Computed values

compound	symmetry	case	theory	result
delafossite CuInO2	R-3m	-	r2SCAN	lowest zone-center optical phonon frequency (negative if imaginary) 127.4 cm^-1
WC-type WN	-	-0.75% biaxial strain in the (0001) plane	LDA	lowest zone-center optical phonon frequency (negative if imaginary) 503.8 cm^-1
SiGe	No. 156	+1.6% biaxial strain in the (0001) plane, other dimensions held	Tersoff (force field)	lowest zone-center optical phonon frequency (negative if imaginary) 77.39 cm^-1
Cu₂Co₃Pt	No. 65	-	SevenNet-0 (machine-learned potential)	lowest zone-center optical phonon frequency (negative if imaginary) -95.11 cm^-1
NbTa	Cmmm	-	MACE-MPA-0 (machine-learned potential)	lowest zone-center optical phonon frequency (negative if imaginary) 103.2 cm^-1
HfZrS₄	No. 164	+4.5% biaxial strain in the (0001) plane	LDA	lowest zone-center optical phonon frequency (negative if imaginary) 25.77 cm^-1
In₂Al₅As₅Sb₂	No. 160	-	PET-OMAD-S (machine-learned potential)	lowest zone-center optical phonon frequency (negative if imaginary) 18.82 cm^-1
IrPt₂NiSi₄	No. 6	-	MACE-MPA-0 (machine-learned potential)	lowest zone-center optical phonon frequency (negative if imaginary) 64.84 cm^-1
Al₃As₂Sb	No. 44	+1% biaxial strain in the (001) plane	PBEsol	lowest zone-center optical phonon frequency (negative if imaginary) 72.68 cm^-1
rock-salt ZnO	No. 225	+1% biaxial strain in the (001) plane, other dimensions held	rigid-ion Morse (force field)	lowest zone-center optical phonon frequency (negative if imaginary) 293.4 cm^-1
WS₂	-	ultrathin sheet, +0.75% biaxial strain in its plane	PBEsol	lowest zone-center optical phonon frequency (negative if imaginary) 293.1 cm^-1
Pb₂TiSnO₆	No. 225	-	PBE	lowest zone-center optical phonon frequency (negative if imaginary) -132.0 cm^-1; orientationally averaged electronic relative permittivity εr,∞ 7.102; mean long-wavelength refractive index 2.665; birefringence n∥ − n⊥ relative to the optic axis 0.000
SrAl₄	No. 139	-	PET-MAD-S 1.6 (machine-learned potential)	lowest zone-center optical phonon frequency (negative if imaginary) 93.89 cm^-1
Pb₃ZrTi₂O₉	No. 123	-	SevenNet-l3i5 (machine-learned potential)	lowest zone-center optical phonon frequency (negative if imaginary) -238.9 cm^-1
L12 PtNi3	Pm-3m	at 4 GPa	PBE	lowest zone-center optical phonon frequency (negative if imaginary) 155.9 cm^-1
hexagonal H₂CdO₂	-	-1% uniaxial strain along [0001]	MACE-MPA-0+D3(BJ) (machine-learned potential)	lowest zone-center optical phonon frequency (negative if imaginary) 228.7 cm^-1
ScCuSTe	No. 25	-1% uniaxial strain along [001]	r2SCAN	lowest zone-center optical phonon frequency (negative if imaginary) 71.86 cm^-1
rock-salt ScN	Fm-3m	+0.8% biaxial strain in the (001) plane	PET-MAD-S 1.6 (machine-learned potential)	lowest zone-center optical phonon frequency (negative if imaginary) 341.0 cm^-1
GeBi₂S₂Te₂	-	ultrathin sheet, +3.2% uniaxial strain in its plane, at right angles to a shortest lattice vector	PBEsol	lowest zone-center optical phonon frequency (negative if imaginary) 36.25 cm^-1
Ti2ZnSn	Pmmm	at 3 GPa	PBEsol	lowest zone-center optical phonon frequency (negative if imaginary) 119.9 cm^-1
GaTe	-	ultrathin sheet, -2.4% biaxial strain in its plane	MACE-MPA-0 (machine-learned potential)	lowest zone-center optical phonon frequency (negative if imaginary) 45.31 cm^-1
BaSrHfTiO₆	No. 25	-3% biaxial strain in the (001) plane	LDA	lowest zone-center optical phonon frequency (negative if imaginary) -55.72 cm^-1; orientationally averaged electronic relative permittivity εr,∞ 5.077; mean long-wavelength refractive index 2.253
InGa2Al2Sb5	Cm	-	PET-MAD-S 1.6+D3(BJ) (machine-learned potential)	lowest zone-center optical phonon frequency (negative if imaginary) 41.85 cm^-1
half-Heusler LuNiBi	No. 216	-0.5% biaxial strain in the (001) plane	PBEsol	lowest zone-center optical phonon frequency (negative if imaginary) 131.9 cm^-1
PtCu	No. 123	-	PBEsol	lowest zone-center optical phonon frequency (negative if imaginary) 168.1 cm^-1
B₂NP	No. 160	+2% biaxial strain in the (0001) plane, other dimensions held	PBE	lowest zone-center optical phonon frequency (negative if imaginary) 296.0 cm^-1
hcp Ag	No. 194	+1.5% biaxial strain in the (0001) plane, other dimensions held	PBE	lowest zone-center optical phonon frequency (negative if imaginary) 64.09 cm^-1
SnTiS2Se2	P2/m	on the lattice of SnHfS2Se2	PBE+D3(BJ)	lowest zone-center optical phonon frequency (negative if imaginary) -75.90 cm^-1
Bi₂Te₂S	No. 166	+3.6% biaxial strain in the (0001) plane, other dimensions held	PET-OMAD-S+D3(BJ) (machine-learned potential)	lowest zone-center optical phonon frequency (negative if imaginary) 37.32 cm^-1
Mg₃ZnO₄	No. 187	-	PBEsol	lowest zone-center optical phonon frequency (negative if imaginary) 149.6 cm^-1; orientationally averaged electronic relative permittivity εr,∞ 3.388
GaAl2P3	P3m1	-0.8% biaxial strain in the (0001) plane	LDA	lowest zone-center optical phonon frequency (negative if imaginary) 80.71 cm^-1; orientationally averaged electronic relative permittivity εr,∞ 9.039
NiAl₂	No. 71	-1.6% biaxial strain in the (001) plane	r2SCAN	lowest zone-center optical phonon frequency (negative if imaginary) 212.7 cm^-1